DFT results

Compound & Symmetry & Case & Functional & Remark & Result \\
\hline
monoclinic In₃GaP₂Sb₂ & Cm & at a pressure of 2 GPa & DFT (PBEsol) & - & lowest zone-centre optic mode frequency (negative when imaginary) 27.53 cm^-1 \\
hexagonal EuZnSi & P6₃/mmc & - & MACE-MPA-0 (machine-learned potential) & without LO-TO splitting & maximum zone-center phonon frequency (no LO-TO splitting) 264 cm^-1 \\
PbSe2 & I4/mcm & - & optB88-vdW & - & calculated band gap 0.00 eV \\
rhombohedral Mg₂Cd₃S₅ & R-3m & (10-10) biaxial strain, ε = +2% & TASK & - & calculated direct gap Eg,dir 2.581 eV \\
monoclinic Sr₂Ca₂Zn₂BiAs₃ & Cm & - & BEEF-vdW & - & volume per atom 27.6 Å^3/atom \\
tetragonal VRu₂Zn & P4/mmm & - & HSE06 hybrid DFT & without LO-TO splitting & maximum zone-center phonon frequency (no LO-TO splitting) 299 cm^-1 \\
triclinic Al₄Se₃SCl₄ & P1 & - & HSE06+D3 & - & crystallographic density Dx 2.648 g/cm^3; mean distance to the closest neighbouring atom 2.190 Å; a-axis length 7.389 Å; length of lattice vector b 7.613 Å; c lattice constant 7.501 Å; S–neighbour distance averaged over the 3 closest atoms 2.304 Å \\
orthorhombic Mg₂PdZn & Immm & - & DFT-LDA & - & calculated band gap 0.00 eV \\